{"formula": "Al3SbTe2", "sg": "P3m1", "case": "H at an interstitial site", "xc": "r2SCAN+rVV10, against HSE06's band edges", "depth of the donor charge transition level from the CBM [eV]": 0.76, "acceptor level above the VBM [eV]": 0.52, "distance of the deepest charge transition level from the closer band edge [eV]": 0.52, "ΔE_form(H_i, q = +1) at the VBM [eV]": 0.44}
{"formula": "AsB2P", "sg": "Pna2_1", "case": "H at an interstitial site", "xc": "r2SCAN, against HSE06's band edges", "depth of the donor charge transition level from the CBM [eV]": 1.28, "distance of the deepest charge transition level from the closer band edge [eV]": 0.62, "acceptor level above the VBM [eV]": 0.62, "ΔE_form(H_i, q = +1) at the VBM [eV]": 2.62}
{"formula": "CdTe2Zn", "sg": "I-42d", "case": "H at an interstitial site", "xc": "r2SCAN, against HSE06's band edges", "depth of the donor charge transition level from the CBM [eV]": 0.70, "distance of the deepest charge transition level from the closer band edge [eV]": 0.70, "acceptor level above the VBM [eV]": 1.11, "ΔE_form(H_i, q = +1) at the VBM [eV]": 1.09}
{"formula": "Ag3SeTaTe3", "sg": "R3m", "case": "H at an interstitial site", "xc": "r2SCAN, against HSE06's band edges", "depth of the donor charge transition level from the CBM [eV]": 1.39, "acceptor level above the VBM [eV]": 0.70, "distance of the deepest charge transition level from the closer band edge [eV]": 0.70, "ΔE_form(H_i, q = +1) at the VBM [eV]": 1.55}
{"formula": "As4Be2GeSi", "sg": "P2_1", "case": "H at an interstitial site", "xc": "r2SCAN+rVV10, against HSE06's band edges", "depth of the donor charge transition level from the CBM [eV]": 0.83, "acceptor level above the VBM [eV]": 0.41, "distance of the deepest charge transition level from the closer band edge [eV]": 0.41, "ΔE_form(H_i, q = +1) at the VBM [eV]": 1.62}
{"formula": "Ca3O9Sc4", "sg": "C2/m", "case": "Cu at an interstitial site", "xc": "a hydrogen-like model (on r2SCAN's band mass)", "remark": "a hydrogen-like estimate", "depth of the donor charge transition level from the CBM [eV]": 0.03}
{"formula": "HfO4Ti", "sg": "P2/c", "case": "H at an interstitial site", "xc": "r2SCAN, against HSE06's band edges", "depth of the donor charge transition level from the CBM [eV]": 0.86, "acceptor level above the VBM [eV]": 4.35, "distance of the deepest charge transition level from the closer band edge [eV]": 0.86, "H⁺ interstitial formation energy at the top of the valence band (chemical potential from H2 gas) [eV]": -2.36}
{"formula": "Ge2PbS14Y6", "sg": "P3", "case": "H at an interstitial site", "xc": "r2SCAN, against HSE06's band edges", "depth of the donor charge transition level from the CBM [eV]": 1.08, "acceptor level above the VBM [eV]": 1.04, "distance of the deepest charge transition level from the closer band edge [eV]": 1.04, "ΔE_form(H_i, q = +1) at the VBM [eV]": 0.46}
{"formula": "Al2As2CaSi2", "sg": "R-3m", "case": "H at an interstitial site", "xc": "r2SCAN, against HSE06's band edges", "depth of the donor charge transition level from the CBM [eV]": 0.69, "acceptor level above the VBM [eV]": 0.06, "distance of the deepest charge transition level from the closer band edge [eV]": 0.06, "ΔE_form(H_i, q = +1) at the VBM [eV]": 1.44}
{"formula": "Be2CuGaHgTe5", "sg": "C222_1", "case": "H at an interstitial site", "xc": "r2SCAN+rVV10, against HSE06's band edges", "depth of the donor charge transition level from the CBM [eV]": 1.05, "acceptor level above the VBM [eV]": 0.39, "distance of the deepest charge transition level from the closer band edge [eV]": 0.39, "ΔE_form(H_i, q = +1) at the VBM [eV]": 1.37}
{"formula": "BaCuPTeZn", "sg": "Pnma", "case": "H at an interstitial site", "xc": "r2SCAN, against HSE06's band edges", "depth of the donor charge transition level from the CBM [eV]": 0.30, "acceptor level above the VBM [eV]": 0.71, "distance of the deepest charge transition level from the closer band edge [eV]": 0.30, "ΔE_form(H_i, q = +1) at the VBM [eV]": 0.82}
{"formula": "Hf3N2O6S8Ta2Zr3", "sg": "P1", "case": "P substitutional on S", "xc": "r2SCAN, against HSE06's band edges", "depth of the donor charge transition level from the CBM [eV]": 1.72, "acceptor level above the VBM [eV]": 1.38, "distance of the deepest charge transition level from the closer band edge [eV]": 1.38, "photon energy at the acceptor emission maximum [eV]": 1.49, "classical capture barrier [eV]": 1.07}